Calculated properties

amorphous InGaZnO4 quenched at 270 K/ps, O atom (bonded to 2 In and 2 Ga; 3.90 Å from the defect) at an O vacancy (charge +2; the missing O was bonded to 1 In, 2 Ga and 1 Zn; nearest metals Ga at 2.1 Å, In at 2.2 Å, Ga at 2.3 Å, Zn at 2.4 Å and Ga at 3.6 Å) by r²SCAN (remark: such values missed their lab check; a learned potential made the glass) -> ¹⁷O quadrupole coupling constant (C_Q) 1.82 MHz, asymmetry parameter η of the electric field gradient tensor 0.68